DFT results

Q: What does PBEsol on HSE06 geometries give for Cl on C's site next to Ti on Si's site in 4H-SiC in P63mc (4H polytype, charge 0, spin 1/2, on the quasi-cubic site of C and the quasi-cubic site of Si, about Cs symmetry, nucleus: Si with 4 C at 1.84 to 1.94 Å, 2.7 Å from the atom with the most spin, mean of 2 alike) (remark: the ground state is unsure)?
A: The net spin within the atom's Voronoi cell is 0.025 electrons.

Task: estimate the PBEsol on HSE06 geometries result for substitutional indium next to substitutional tellurium (In_Si–Te_Si) in diamond cubic Si (charge 0, spin 1/2, about C3v symmetry, nucleus: Te with 3 Si at 2.60 to 2.61 Å and 1 In at 2.85 Å, part of the defect, 2.6 Å from the atom with the most spin) (remark: the cell is far too small for this state).
Answer: net spin within the atom's Voronoi cell 0.026 electrons

Task: estimate the PBEsol on HSE06 geometries result for an aluminum substitutional on silicon next to oxygen on the nitrogen site (Al_Si–O_N) in sinoite (Si2N2O) (charge +1, spin 1/2, about C1 symmetry, nucleus: Si with 1 O at 1.61 Å and 3 N at 1.70 to 1.78 Å, 1.78 Å from the atom with the most spin).
Answer: net spin within the atom's Voronoi cell -0.001 electrons

Q: What does r2SCAN on HSE06 geometries give for a lanthanum substitutional on hafnium next to a tantalum substitutional on hafnium (La_Hf–Ta_Hf) in polar orthorhombic HfO2 in Pca21 (charge -3, spin 1/2, about C1 symmetry, nucleus: O with 1 Ta at 2.05 Å, 2 Hf at 2.07 Å and 1 La at 2.57 Å, 2.05 Å from the atom with the most spin) (remark: the electron may be partly the host's own)?
A: The net spin within the atom's Voronoi cell is 0.049 electrons.

Q: What does r2SCAN on HSE06 geometries give for P on Si's site next to Ti on Hf's site in HfSiO4 in I41/amd (charge -3, spin 1, about C1 symmetry, nucleus: Hf with 8 O at 2.11 to 2.35 Å, 3.55 Å from the atom with the most spin)?
A: The net spin within the atom's Voronoi cell is 0.008 electrons.

Q: What does r2SCAN on HSE06 geometries give for a magnesium substitutional on gallium next to a phosphorus-site vacancy (Mg_Ga–V_P) in zinc-blende GaP (charge -3, spin 1/2, about Cs symmetry, nucleus: P with 4 Ga at 2.35 to 2.45 Å, 2.45 Å from the atom with the most spin, mean of 2 alike)?
A: The net spin within the atom's Voronoi cell is 0.014 electrons.

Task: estimate the r2SCAN on HSE06 geometries result for substitutional nitrogen next to substitutional silicon (N_Ge–Si_Ge) in Ge-I (at the measured lattice, charge 0, spin 1/2, about Cs symmetry, nucleus: Ge with 4 Ge at 2.45 Å, 4.0 Å from the atom with the most spin).
Answer: net spin within the atom's Voronoi cell 0.038 electrons

Task: estimate the r2SCAN on HSE06 geometries result for a chromium substitutional on zirconium (Cr_Zr) in monoclinic ZrO2 (charge -1, spin 3/2, about C1 symmetry, nucleus: Zr with 7 O at 2.05 to 2.27 Å, 3.12 Å from the atom with the most spin).
Answer: net spin within the atom's Voronoi cell 0.003 electrons

Task: estimate the PBEsol on HSE06 geometries result for Al on Sn's site next to In on Sn's site in rutile SnO2 in P42/mnm (charge -1, spin 1/2, about Cs symmetry, nucleus: Sn with 6 O at 2.02 to 2.11 Å, 3.72 Å from the atom with the most spin).
Answer: net spin within the atom's Voronoi cell -0.001 electrons

Q: What does PBEsol on HSE06 geometries give for an aluminum substitutional on zinc next to a lithium substitutional on zinc (Al_Zn–Li_Zn) in indium gallium zinc oxide (InGaZnO4) in P2/m (Ga and Zn ordered in rows, charge +1, spin 1/2, about C1 symmetry, nucleus: Ga with 5 O at 1.87 to 2.12 Å, 1.92 Å from the atom with the most spin)?
A: The net spin within the atom's Voronoi cell is -0.007 electrons.

Q: What does hybrid DFT (HSE06) give for a zinc substitutional on aluminum next to hydrogen at an interstitial site (Zn_Al–H_i) in alpha-Al2O3 in R-3c (charge +1, spin 1/2, about C1 symmetry, nucleus: Al with 6 O at 1.84 to 1.95 Å, 1.93 Å from the atom with the most spin)?
A: The net spin within the atom's Voronoi cell is -0.005 electrons, the s-orbital spin population in the atom's PAW sphere is -0.002 electrons, the PAW-sphere p spin population of the atom is -0.003 electrons and the d-orbital spin population in the atom's PAW sphere is -0.001 electrons.

Q: What does r2SCAN on HSE06 geometries give for a carbon substitutional on nitrogen next to a nitrogen-site vacancy (C_N–V_N) in BN in F-43m (charge -1, spin 1/2, about Cs symmetry, nucleus: B with 3 N at 1.53 to 1.60 Å, with the most spin)?
A: The net spin within the atom's Voronoi cell is 0.308 electrons.

Q: What does hybrid DFT (HSE06) give for F on O's site next to a vacancy of O in hexagonal La2O3 in P-3m1 (charge -1, spin 1, on the O site with 6 La at a mean 2.73 Å and the O site with 4 La at a mean 2.39 Å, about Cs symmetry, nucleus: La with 7 O at 2.32 to 2.75 Å, 6.62 Å from the atom with the most spin, mean of 2 alike)?
A: The net spin within the atom's Voronoi cell is 0.004 electrons, the d-orbital spin population in the atom's PAW sphere is 0.003 electrons and the f-projected spin magnetization within the atom's PAW sphere is 0.001 electrons.

Task: estimate the PBEsol on HSE06 geometries result for a nitrogen substitutional on oxygen next to hydrogen at an interstitial site (N_O–H_i) in C-type Y2O3 (charge +1, spin 1/2, about C1 symmetry, nucleus: Y with 5 O at 2.19 to 2.34 Å, 1 N at 2.40 Å and 1 H at 2.66 Å, 2.4 Å from the atom with the most spin) (remark: this charge is never the stable one).
Answer: net spin within the atom's Voronoi cell -0.001 electrons

Q: What does DD-PBE0 on HSE06 geometries give for C on O's site next to interstitial Na in alpha-quartz SiO2 in P3221 (charge 0, spin 1/2, about C1 symmetry, nucleus: Si with 3 O at 1.60 to 1.65 Å and 1 C at 1.85 Å, part of the defect, 1.85 Å from the atom with the most spin)?
A: The net spin within the atom's Voronoi cell is 0.014 electrons.

Q: What does r2SCAN on HSE06 geometries give for a lanthanum substitutional on hafnium next to an yttrium substitutional on hafnium (La_Hf–Y_Hf) in ordered Hf0.5Zr0.5O2 in Pc (polar orthorhombic phase, Hf and Zr in alternate (001) planes, charge -1, spin 1/2, about C1 symmetry, nucleus: La with 8 O at 2.29 to 2.98 Å, part of the defect, 2.29 Å from the atom with the most spin) (remark: this charge is never the stable one)?
A: The net spin within the atom's Voronoi cell is 0.035 electrons.

Task: estimate the DD-PBE0 on HSE06 geometries result for Ir on Si's site in β-Si3N4 in P63/m (charge -1, spin 1, about Cs symmetry, nucleus: Ir with 5 N at 1.94 to 2.51 Å, part of the defect and with the most spin) (remark: the ground state is unsure).
Answer: net spin within the atom's Voronoi cell 1.213 electrons

Q: What does PBEsol on HSE06 geometries give for an oxygen substitutional on arsenic next to a tin substitutional on gallium (O_As–Sn_Ga) in zinc-blende GaAs in F-43m (charge +1, spin 1/2, about C3v symmetry, nucleus: Ga with 1 O at 2.03 Å and 3 As at 2.44 to 2.51 Å, 3.82 Å from the atom with the most spin, mean of 3 alike) (remark: this charge is never the stable one)?
A: The net spin within the atom's Voronoi cell is 0.013 electrons.